compound; symmetry; case; theory; atom-projected moment m of the Fe atoms closest to the surface [μB]
(001)-oriented FeNbAs surface; No. 62; top layer Fe, then As; r²SCAN; 2.99